When amorphous Ge–Sb–Te–S (36 at.% Ge, 17 at.% Sb, 32 at.% Te and 15 at.% S) is calculated with r2SCAN with HSE06's shift (remark: a learned potential made the glass), the index of refraction at 1550 nm is 4.670.
We ran r²SCAN on amorphous Hf-Y-Zr-O-N (cation ratio Hf:Y:Zr = 50:33:17, N/(N+O) = 0.22) (remark: a learned potential made the glass) and found that its static k value is 22.8.
We ran r2SCAN with HSE06's shift on amorphous Al50Mg50 oxide (remark: a learned potential made the glass) and found that its computed E_g (Tauc) is 4.81 eV and its index of refraction at 633 nm is 1.670.
When amorphous Si–Sb–Se (11.5 at.% Si, 24 at.% Sb and 64.5 at.% Se) is calculated with r2SCAN+D3 (remark: a learned potential made the glass), the per-atom formation energy is -0.255 eV per atom.
When amorphous Ge–Se (32 at.% Ge and 68 at.% Se) is calculated with a learned potential, the ρ_mass is 3.887 g/cm^3, the number of atoms per unit volume is 30.42 atoms/nm³ and the mean coordination number ⟨r⟩ is 2.646.
We ran r²SCAN on amorphous Si-Al-O-N (cation ratio Si:Al = 67:33, N/(N+O) = 0.25) (remark: a learned potential made the glass) and found that its static k value is 6.32.
We ran r2SCAN with HSE06's shift on amorphous Sb21Ge19Te60 (remark: a learned potential made the glass) and found that its index of refraction at 1550 nm is 4.738.
When amorphous Fe62B25Co13 is calculated with r²SCAN (remark: a learned potential made the glass), the mass density ρ_m is 7.413 g/cm^3, the mean coordination is 12.1, the mean bond length is 2.437 Å and the energy of formation ΔE_f is -0.0118 eV per atom.